First-principles data

Sc3RhC4 (space group Immm, No. 71) was studied in r2SCAN, where its shear modulus equals 121 GPa, its Young's modulus equals 299 GPa, its Poisson ratio equals 0.24, its density equals 5.12 g/cm³, its hydrostatic bulk modulus equals 187 GPa and its universal anisotropy index equals 0.16.

Within r2SCAN+SOC, PtSnS (space group P213, No. 198) is found to have a r2SCAN gap with the coupling of 0.83 eV.

Ag2Cr2RhS6 (space group C2/m) was studied in r2SCAN, where its bulk modulus equals 58 GPa.

Within r2SCAN, CoZn4 (space group I4/mmm) is found to have a mean Bader charge (Co) of -0.13 e and a mean Bader charge (Zn) of 0.03 e.

Within r2SCAN, Sc2AuGa (space group P4/mmm, No. 123) is found to have a mean Bader charge (Sc) of 1.55 e, a mean Bader charge (Au) of -1.83 e and a mean Bader charge (Ga) of -1.28 e.

VNiPt4 (space group Cmmm, No. 65) was studied in r2SCAN, where its unscreened plasma energy of free electrons equals 4.39 eV, its least unscreened plasma energy over polarisations equals 3.20 eV, its plasmonic quality −ε1/ε2 at 633 nm equals 0.35, its sunlight absorbed by an opaque piece equals 29 %, its daylight through a 10 nm film equals 9 % and its width of hyperbolic range equals 0.00 eV.

Within r2SCAN+SOC, RbMnF4 (space group P21/c, No. 14) is found to have a magnetic anisotropy constant of 0.014 MJ/m³, a magnetic anisotropy energy of 0.0080 meV per magnetic atom and a spin magnetisation of 0.51 T.

Sr2InIrO6 (space group C2/m, No. 12) was studied in r2SCAN, where its gap slope with pressure equals -7.9 meV/GPa, its computed gap slope with log volume equals 1.24 eV, its computed least direct gap slope with log volume equals 0.79 eV, its log moment slope with log volume equals 0.25 and its hydrostatic bulk modulus equals 157 GPa.

Within r2SCAN, CaMg4Sn2 (space group P42/mnm) is found to have a unscreened plasma energy of free electrons of 2.86 eV, a least unscreened plasma energy over polarisations of 2.57 eV, a lowest plasmon of 12.00 eV, a sunlight absorbed by an opaque piece of 42 %, a daylight through a 10 nm film of 16 % and a width of hyperbolic range of 0.00 eV.

CaTaAsO6 (space group P-31c) was studied in r2SCAN, where its gap slope with pressure equals 16.4 meV/GPa, its computed gap slope with log volume equals -1.73 eV, its computed least direct gap slope with log volume equals -1.52 eV and its hydrostatic bulk modulus equals 105 GPa.

Cr2Mn3Al (space group P4/mmm, No. 123) was studied in r2SCAN, where its site moments (Cr) equals -2.91 μB and its site moments (Al) equals -0.09 μB.

Cs5PmO4 (space group Pmmn) was studied in r2SCAN+rVV10, where its distance to the next valence band equals 0.07 eV.

Within r2SCAN+rVV10, C4H16B2N2 (space group P-1, No. 2) is found to have a mean Bader basin volume (C) of 8.8 Å³, a mean Bader basin volume (H) of 7.6 Å³, a mean Bader basin volume (B) of 2.6 Å³ and a mean Bader basin volume (N) of 9.8 Å³.

Ba3CeTh2N6 (space group C2/m, No. 12) was studied in r2SCAN, where its r2SCAN gap without the coupling equals 0.37 eV.

KHg2ZnF8 (space group P-1, No. 2) was studied in HSE06, where its computed band gap equals 0.00 eV.

PbNbF7 (space group P21/m, No. 11) was studied in r2SCAN, where its mean electron mass equals 7.00 electron masses.

CsLiF2 (space group C2/c, No. 15) was studied in r2SCAN, where its mean Bader basin volume (Cs) equals 33.4 Å³, its mean Bader basin volume (Li) equals 2.9 Å³ and its mean Bader basin volume (F) equals 17.2 Å³.

Within r2SCAN+rVV10, Rb2SnSe2S (space group P-1, No. 2) is found to have a volume of 34.6 Å³ per atom.

Sc2Ir2Zn (space group Immm, No. 71) was studied in r2SCAN, where its mean Bader basin volume (Sc) equals 10.7 Å³, its mean Bader basin volume (Ir) equals 25.8 Å³ and its mean Bader basin volume (Zn) equals 14.5 Å³.

SrScGa2Al2 (space group P-3m1) was studied in r2SCAN, where its volume equals 21.8 Å³ per atom.

MoGe2 (space group P6222) was studied in r2SCAN, where its permittivity at 633 nm (ε1) equals 18 and its permittivity at 633 nm (ε2) equals 28.

Within HSE06, BiScSe2 (space group R-3m, No. 166) is found to have a computed band gap with spin-orbit coupling of 0.00 eV.

Within r2SCAN, Na4PbO4 (space group P-1, No. 2) is found to have an electrons per atom (filled shells, Pb 6s) of 1.1, a band centre from the valence band top (filled shells, Pb 6s) of -6.80 eV, an electrons per atom (filled shells, Pb 6p) of 1.1, a band centre from the valence band top (filled shells, Pb 6p) of -2.12 eV, an electrons per atom (filled shells, O 2p) of 5.1 and a band centre from the valence band top (filled shells, O 2p) of -0.88 eV.

Na2Cu2Se3 (space group C2/m, No. 12) was studied in r2SCAN, where its wavelength (dip in reflectance) equals 440 nm and its reflectance (dip in reflectance) equals 12 %.